Compound, Space group, Theory, Remark, Result
rhombohedral InPSc2, No. 166, DFT-r2SCAN, "metallic, and in good metals electrons carry most of the heat", B/G ratio 1.77; longitudinal sound velocity 5.35 km/s; transverse sound velocity 3.04 km/s; v_m 3.38 km/s; Debye temperature θ_D 359 K; minimum lattice thermal conductivity 0.81 W/mK
Sr2AgAs, Fm-3m, r2SCAN+rVV10, -, B/G ratio 1.53; longitudinal sound velocity 3.87 km/s; transverse sound velocity 2.29 km/s; v_m 2.53 km/s; Debye temperature θ_D 250 K; minimum lattice thermal conductivity 0.52 W/mK
triclinic C10H16Cl4N6Pd, No. 2, r2SCAN+rVV10, -, band gap pressure coefficient -157 meV/GPa; calculated band-gap deformation potential dE_g/d ln V 2.29 eV; calculated rate of change of the minimum vertical gap with the natural logarithm of volume 1.64 eV; bulk modulus B 14.6 GPa
orthorhombic Fe2La5Te2, No. 64, r2SCAN+rVV10, -, d_NN(Fe–Fe) 2.47 Å; shortest La–Fe distance 3.06 Å; shortest La–Te distance 3.33 Å
K2SiH2F4, C2/m, DFT-r2SCAN, -, effective hole mass m_h along the reciprocal axis a* 3.2 m_e; m_h* (∥ c) 5.9 m_e; hole effective mass along the b axis 15 m_e
RuBe2, P63/mmc, DFT-r2SCAN, -, magnetic moment on the ruthenium atom 0.32 μB
monoclinic Ba3CuO9Ru2, No. 12, DFT-r2SCAN, -, bulk modulus B_0 142 GPa
AgCuZnSnTe4, I-4, HSE06+SOC, -, effective mass of holes m_h along the highest-mass direction 0.42 m_e; m_dh* 0.36 m_e; effective density of states at the valence band edge at 300 K 5.5e+18 cm^-3
TiPt6Cu5, Cmmm, DFT-r2SCAN, -, ε′(633 nm) -2.7; imaginary part of the relative permittivity at 633 nm 27
hexagonal Mg2Ni3Sn, No. 194, DFT-r2SCAN, -, reflectivity (450 nm) 50 %; reflectivity (550 nm) 50 %; reflectivity (633 nm) 58 %; reflectivity (650 nm) 60 %
orthorhombic Al9Co4Sc11, No. 65, DFT-r2SCAN, -, formation energy -0.47 eV per atom
TiCu2Zn3, P63/mmc, DFT-r2SCAN, -, titanium 3d density of states at the Fermi energy per eV per titanium atom 1.55; copper 3d density of states at the Fermi energy per eV per copper atom 0.084; zinc 3d density of states at the Fermi energy per eV per zinc atom 0.010
trigonal CdCsI6U, No. 149, r2SCAN+U shifted to the HSE06 gap, -, ordinary refractive index at 589 nm 2.10; refractive index n_c at 589 nm 1.94
orthorhombic Al5Po3Sb3, No. 25, r2SCAN+rVV10, -, shortest Al–Po distance 2.66 Å; shortest Al–Sb distance 2.66 Å
orthorhombic O8TaTlZr2, No. 65, DFT-r2SCAN, -, average Bader charge of Tl 1.72 e; average Bader charge of Zr 2.72 e; average Bader charge of Ta 3.07 e; average Bader charge of O -1.28 e
tetragonal MnRu2V5, No. 139, DFT-r2SCAN, -, vanadium 3d density of states at the Fermi energy per eV per vanadium atom 0.60; manganese 3d density of states at the Fermi energy per eV per manganese atom 0.42; ruthenium 4d density of states at the Fermi energy per eV per ruthenium atom 0.34
tetragonal Fe4Rh, No. 87, DFT-r2SCAN, "metallic, and in good metals electrons carry most of the heat", B/G ratio 2.49; longitudinal sound velocity 5.81 km/s; transverse sound velocity 2.97 km/s; v_m 3.33 km/s; Debye temperature θ_D 428 K; minimum lattice thermal conductivity 1.2 W/mK
La2ZnAl3, Fmmm, DFT-r2SCAN, -, unscreened free-electron (Drude) plasma energy 3.12 eV; lowest principal unscreened plasma frequency 3.03 eV; lowest-energy plasmon 12.68 eV; α_s (opaque sample) 46 %; visible light transmittance of a 10 nm film 26 %; spectral width of the hyperbolic regime 0.00 eV
Nb6Mo5Ga, Immm, DFT-r2SCAN, -, density of states at the Fermi energy 0.56 per eV per atom
orthorhombic Ga2Pd3Y3, No. 63, DFT-r2SCAN, -, Y 4d orbital occupancy per atom 1.9; centroid of the occupied Y 4d PDOS (E_F = 0) -2.15 eV; Pd 4d orbital occupancy per atom 9.3; centroid of the occupied Pd 4d PDOS (E_F = 0) -3.43 eV; Ga 4s orbital occupancy per atom 1.2; centroid of the occupied Ga 4s PDOS (E_F = 0) -6.68 eV
BaAg2PdF6, C2/m, DFT-r2SCAN, -, C11 82.9 GPa; C12 43.3 GPa; C13 54.3 GPa; C22 97.5 GPa; C23 62.2 GPa; C33 85.3 GPa
orthorhombic C2TbW, No. 62, DFT-r2SCAN, -, shortest W–C distance 2.03 Å; shortest Tb–C distance 2.47 Å
hexagonal C2GeHf4In, No. 187, DFT-r2SCAN, -, ε_2 at 0.5 eV excluding the intraband (Drude) term 29; ε_2 at 0.75 eV excluding the intraband (Drude) term 24; ε_2 at 1 eV excluding the intraband (Drude) term 30; ε_2 at 1.25 eV excluding the intraband (Drude) term 28; ε_2 at 1.5 eV excluding the intraband (Drude) term 24; ε_2 at 2 eV excluding the intraband (Drude) term 16
hexagonal Mn2Te3, No. 193, DFT-r2SCAN, -, Mn-projected spin moment magnitude from a calculation with spin-orbit coupling 4.13 μB; total spin magnetization with SOC 8.06 μB per formula unit